Computed values

With PET-OMat-S (machine-learned potential), we obtain for Ru₂Ni₂CuAl₅ [P2/m] (+1.2% uniaxial strain along [001]) an energy relative to the unstrained cell of 1.000 meV/atom and a uniaxial stress, positive in tension of 2.054 GPa.
With PET-MAD-S 1.6+D3(BJ) (machine-learned potential), we obtain for 3R-molybdenum disulphide [R3m] (-3% biaxial strain in the (0001) plane, other dimensions held) an energy relative to the unstrained cell of 29.98 meV/atom and a mean in-plane stress, positive in tension of -8.956 GPa.